With r2SCAN+rVV10 + harmonic transition-state theory on rescaled rev-vdW-DF2 geometries and vibrations, we obtain for F diffusion into the Mo(111) surface (weakest-bound atom of a 5.8 atoms/nm² F adlayer (3 per supercell), from its preferred adsorption site to its preferred subsurface site in the top 2.15 Å, others still adsorbed) (remark: not checked against measurements; metastable, as a structure with another adatom moved lies lower; a lower route may have been missed) a log₁₀[k(200 °C)/s⁻¹] of -50.9, a log₁₀[k(300 °C)/s⁻¹] of -39.8 and a log₁₀[k(400 °C)/s⁻¹] of -32.1.